DFT results

## Ta10PdPt in #12
OFR2 results
remark: doubtful: it includes the strain energy of another functional's geometry
energy relative to the composition-weighted average of Ta5Pd and Ta5Pt in their Cmmm forms: -1.537 meV atom⁻¹